Calculated properties

Q: What does r2SCAN on a learned potential's paths give for N_i diffusion in antiperovskite Ca3BiN in Pm-3m, #221 (path: the easiest)?
A: The migration energy ΔE_m is 0.79 eV.

Task: estimate the r2SCAN with HSE06 band edges result for an O interstitial (O_i) in Mg6SnO8 in Fm-3m, #225 (remark: further charges may be stable; The perfect crystal gains by a distortion that a defect or a carrier set off in another calculation, so it is probably unstable at 0 K, and these numbers are for the undistorted form).
Answer: ZPL energy for hole capture by the -1 charge state 4.09 eV, relaxation energy E_rel (hole capture, initial charge -1) 2.62 eV, luminescence band maximum for radiative capture of a hole by the defect with charge -1 1.46 eV and luminescence band width at 300 K for capture of a hole by the defect with charge -1 0.95 eV

Task: estimate the r2SCAN+rVV10 with HSE06 band edges result for a N atom occupying an O lattice site (N_O) in PdGeO4 in C2/m, #12 (Wyck. 4i, x/a = 0.39, y/b = 0, z/c = 0.14).
Answer: ZPL energy for hole capture by the -1 charge state 2.18 eV, relaxation energy E_rel (hole capture, initial charge -1) 0.53 eV, mean phonon energy ħω for hole capture at q = -1 57 meV, S (Huang–Rhys, lower bound) for h⁺ capture at q = -1 9.2, classical nonradiative hole-trapping barrier (defect charge -1 before capture) 1.30 eV and luminescence band maximum for radiative capture of a hole by the defect with charge -1 1.65 eV

Task: estimate the r2SCAN with HSE06 band edges result for a P vacancy defect (Vac_P) in ordered In0.5Al0.5P in I-42d, #122 (in the growth regime where the defect forms most readily) (remark: further charges may be stable).
Answer: defect formation energy at mid-gap 2.51 eV

Q: What does r2SCAN give for a (10-10)-oriented NiSc7Cl12 surface in R-3, #148 (Cl-terminated, with Cl, Cl, a half layer of Sc, ScCl, Cl, ScCl and NiSc beneath)?
A: The surface formation energy is 0.24 J m⁻².

Task: estimate the r2SCAN result for a random substitutional alloy of CoTa0.5Sn1.5 in I4/mcm, #140.
Answer: volume per atom 17.2 Å^3/atom

Q: What does r2SCAN+rVV10 give for an excess electron self-trapped as a small polaron in ordered GeSe0.5S0.5 in Pmc21, #26 (remark: no self-trapped carrier was found)?
A: The energy gain of the trapped state over the delocalized state is 0.00 eV.

Q: What does r2SCAN+rVV10 with HSE06 band edges give for a N atom occupying a Se lattice site (N_Se) in 3R-WSe2 (Wyckoff site 3a, x = 0, y = 0, z = 0.25)?
A: The (0/-) CTL above the VBM is 0.17 eV and the (0/-) CTL below the CBM is 1.38 eV.